{"formula": "α-cristobalite SiO2(101) with 4.9 NH2 per nm²", "case": "methoxo(methyl)bis(methylcyclopentadienyl)hafnium adsorbed, 1.63 nm² cell", "xc": "r²SCAN+rVV10", "remark": "the slab has a lower form; the surface is metastable, as it has a lower form", "minimum interatomic distance between Hf of the adsorbed molecule and H of the substrate surface [Å]": 3.14, "net Bader charge of the adsorbed molecule [e]": -0.01}
{"formula": "W (110), bare", "case": "reaction WF6 → WF5* + F* at a full inhibitor layer of butanethiol (bound by BuSH → C4H9S* + ½ H2; 6.1 per nm²), 1.48 nm² cell, gas at 10 Pa", "xc": "transition-state theory on rev-vdW-DF2//r²SCAN+rVV10", "remark": "not checked against measurements; from a constrained structure, not a true saddle; its electronic state is in doubt; the adsorbed precursor is ionized, so this holds only at about one per cell; the inhibitors move aside, over an unknown barrier; the top may be a constrained point on the way into the layer; with estimated vibrations", "Arrhenius activation energy for reaction from the adsorbed state (400 °C) [eV]": 3.37, "log10[k(400 °C)/s⁻¹] for the adsorbed precursor state reacting": -13.0}
{"formula": "clean TiN(100)", "case": "SiH3(NSi2H6) adsorbed on a full inhibitor layer of butanethiol (bound by BuSH → C4H9S* + ½ H2; 5.6 per nm²), less one molecule per cell,, 1.78 nm² cell", "xc": "transition-state theory on rev-vdW-DF2//r²SCAN+rVV10", "remark": "not checked against measurements; its electronic state is in doubt; the reference layer relaxed to a lower form; with estimated vibrations", "common logarithm of k_des in s⁻¹ for the molecularly adsorbed species leaving intact at 150 °C": 12.9}
{"formula": "amorphous Si3N4 with surface densities of 4.3 NH2 and 4.3 NH per nm²", "case": "reaction C4H7O2* + H2O → nPrCOOH + OH* at a full inhibitor layer of butanoic acid (bound by nPrCOOH + NH2* → C4H7O2* + NH3; 4.3 per nm²), 1.16 nm² cell", "xc": "r²SCAN+rVV10", "remark": "this method missed its lab check on layers' densities and losses; a higher saddle may lie on the way; a lower path may exist; an unconfirmed saddle; its edge-sharing tetrahedra may be unusually reactive; one patch of a glass that a learned potential made; the slab has a lower form", "activation energy from the adsorbed state [eV]": 0.93, "TS energy relative to separated reactants [eV]": 0.24}
{"formula": "amorphous HfO2 surface bearing 6.7 OH groups per nm²", "case": "reaction Hf(NEtMe)4 → HfC12H32N4(H)* (in which the surface's O-H bond parts, with what it took from the surface in brackets; Hf(NEtMe)4 = tetrakis(ethylmethylamido)hafnium) at a full inhibitor layer of ethanol (bound by EtOH + OH* → C2H5O* + H2O; 5.9 per nm²), less one molecule per cell,, 1.19 nm² cell", "xc": "r²SCAN+rVV10", "remark": "not checked against measurements; an unconfirmed saddle; one patch of a glass that a learned potential made", "TS energy relative to separated reactants [eV]": -0.27, "inhibitor-induced shift in transition-state energy (inhibited minus uninhibited surface, each at its best site) [eV]": 1.34}
{"formula": "amorphous TiO2 with 4.1 OH nm⁻² after the reaction O-H* + MoOCl4 → O-MoOCl3* + HCl", "case": "reaction MoOCl3* + H2 → MoHOCl2* + HCl, 1.46 nm² cell, gas at 10 Pa", "xc": "transition-state theory on ωB97M-V//r²SCAN+rVV10", "remark": "not checked against measurements; an unconfirmed saddle; one patch of a glass that a learned potential made; with estimated vibrations", "log10 of the net turnover frequency in s⁻¹ at 150 °C, neglecting competing reactions": -6.7, "log10 of the net turnover frequency in s⁻¹ at 250 °C, neglecting competing reactions": -4.7, "log10 of the net turnover frequency in s⁻¹ at 350 °C, neglecting competing reactions": -3.3, "log10 of the net turnover frequency in s⁻¹ at 450 °C, neglecting competing reactions": -2.2}
{"formula": "Mo (110), bare", "case": "full inhibitor layer of (dimethylamino)dimethyl(3,3,3-trifluoropropyl)silane (bound by SiMe2(C2H4CF3)(NMe2) → SiC7H15NF3* + ½ H2), 1.54 nm² cell, 2.0 molecules per nm²", "xc": "rev-vdW-DF2//r²SCAN+rVV10", "remark": "r2SCAN+rVV10 missed its lab check on layers' densities and losses", "average energy change of the reaction per molecule [eV]": -1.28}
{"formula": "amorphous Al2O3 surface bearing 7.2 OH groups per nm²", "case": "reaction [C6H6N]* + WOCl4 → Cl* + [C6H6N]WOCl3 at a full inhibitor layer of aniline (bound by aniline + OH* → C6H6N* + H2O; 4.5 per nm²), 1.11 nm² cell, gas at 10 Pa", "xc": "transition-state theory on HSE06-D3(BJ)//r²SCAN+rVV10", "remark": "not checked against measurements; from a constrained structure, not a true saddle; one patch of a glass that a learned potential made; the constraint may raise the top; the slab has a lower form; with estimated vibrations", "log10 of the reaction probability per surface collision at 400 °C": -15.5}
{"formula": "Cu (111), bare", "case": "reaction [C2H3O2]* + CoCp(CO)2 → [C2H3O2]Co(C5H5)(CO)* + CO (CoCp(CO)2 = dicarbonyl(cyclopentadienyl)cobalt) at a full inhibitor layer of acetic acid (bound by AcOH → C2H3O2* + ½ H2; 6.7 per nm²), 1.48 nm² cell", "xc": "rev-vdW-DF2//r²SCAN+rVV10", "remark": "not checked against measurements", "reaction energy to the adsorbed products, relative to the separated reactants [eV]": 1.27, "energy of the separated products relative to the separated reactants [eV]": 1.39}
{"formula": "OH-covered wurtzite CoO(0001) (5.7 bridging OH/nm²) as a model for the native oxide on Co", "case": "reaction O-H* + Hf(NMe2)4 → O-Hf(NMe2)3* + HNMe2 (Hf(NMe2)4 = tetrakis(dimethylamido)hafnium) at a full inhibitor layer of 3-hexyne (bound by hexyne + H* → C6H11*; 2.8 per nm²), 1.40 nm² cell, gas at 10 Pa", "xc": "transition-state theory on r²SCAN+rVV10", "remark": "not checked against measurements; from a constrained structure, not a true saddle; with estimated vibrations", "log₁₀ of the Arrhenius prefactor for the surface reaction starting from the adsorbed state, in s⁻¹, at 250 °C": 9.9, "log10[k(250 °C)/s⁻¹] for the adsorbed precursor state reacting": -29.1}
{"formula": "Ru (0001), bare", "case": "reaction Ru(tmm)(CO)3 → C7H5O3Ru* + H* (by C-H scission; Ru(tmm)(CO)3 = tricarbonyl(trimethylenemethane)ruthenium) at a full inhibitor layer of acetone (bound by acetone → C3H5O* + ½ H2; 4.4 per nm²), less one molecule per cell,, 1.57 nm² cell", "xc": "r²SCAN+rVV10", "remark": "not checked against measurements; a lower path may exist; an unconfirmed saddle; the inhibitors move aside, over an unknown barrier", "TS energy relative to separated reactants [eV]": 0.03, "activation energy from the adsorbed state [eV]": 0.71, "inhibitor-induced shift in transition-state energy (inhibited minus uninhibited surface, each at its best site) [eV]": 3.66}
{"formula": "a-MoO3 surface (4.1 OH nm⁻²) representing the native oxide of molybdenum", "case": "reaction [C5H4N]H* + MoO2Cl2 → [C5H4N]MoO2Cl* + HCl at a full inhibitor layer of pyridine (bound by pyridine → C5H4N* + H*; 2.0 per nm²), 1.46 nm² cell", "xc": "r²SCAN+rVV10", "remark": "not checked against measurements; a structure isn't fully relaxed; one patch of a glass that a learned potential made", "energy of the separated products relative to the separated reactants [eV]": -0.57}